| compound | space group | system | functional | slip vector length [Å] |
|---|---|---|---|---|
| beryllium | P63/mmc, No. 194 | shear displacement of 1/3[1-100] across the (0001) slip plane | DFT-r2SCAN | 1.306 |
| zinc oxide | P63mc, No. 186 | shear displacement of 1/3[1-100] across the (0001) slip plane, glide set, εxx = εyy = −2% with z along the slip-plane normal | DFT-r2SCAN | 1.831 |
| CoAl | Pm-3m | slip by 1/2[1-11] on (110), under 3% compressive strain along the plane's normal, counting the work against that constant stress | DFT-r2SCAN | 2.445 |
| silicon carbide | P63mc, No. 186 | shear displacement of 1/3[2-1-10] across the (0001) slip plane, 4H polytype, shuffle set | DFT-r2SCAN | 3.078 |
| boron arsenide | F-43m, No. 216 | shear displacement of 1/6[11-2] across the (111) slip plane, glide set, εzz = +3% with z normal to the slip plane, energies as enthalpies at the resulting constant σzz | DFT-r2SCAN | 1.953 |
| molybdenum disilicide | I4/mmm, No. 139 | [100](001) slip, cut between adjacent atomic planes with a spacing of 1.33 Å | DFT-r2SCAN | 3.202 |
| aluminum nitride | P63mc, No. 186 | shear displacement of 1/3[-12-10] across the (10-10) slip plane, n-type with n = 2×10²⁰ /cm³, glide between planes spaced 1.79 Å | DFT-r2SCAN | 3.107 |
| iridium | Fm-3m, No. 225 | shear displacement of 1/6[11-2] across the (111) slip plane, 3% compressive strain normal to the plane, including the work done against the constant normal stress | DFT-r2SCAN | 1.570 |